First-principles data

DFT-r2SCAN predicts that barium tin germanide (Ba₂Sn₃Ge₂) in C2/m has an Im ε_inter at ħω = 0.5 eV of 38, an Im ε_inter at ħω = 0.75 eV of 29, an Im ε_inter at ħω = 1 eV of 24, an Im ε_inter at ħω = 1.25 eV of 17, an Im ε_inter at ħω = 1.5 eV of 15 and an Im ε_inter at ħω = 2 eV of 18.

DFT-r2SCAN gives Mn2Co in Cmcm an average Bader volume per Mn atom of 11.9 Å3 and an average Bader volume per Co atom of 13.3 Å3.

DFT-r2SCAN predicts that LaYRhGa in Amm2 has a nearest-neighbour La–Rh distance of 2.56 Å, a nearest-neighbour Rh–Ga distance of 2.65 Å and a nearest-neighbour Y–Ga distance of 2.95 Å.

DFT-r2SCAN predicts that Ho3In5 in Cmcm has a plasma energy ħω_p of 3.30 eV, an rms Fermi velocity ⟨v_F²⟩^(1/2) of 4.90 ×10⁵ m/s, a ρλ of 23.7 ×10⁻¹⁶ Ω m², a smallest intraband plasma frequency of 2.84 eV, a maximum plasma energy ħω_p of 3.56 eV and a resistivity × MFP along the best axis of 20.8 ×10⁻¹⁶ Ω m².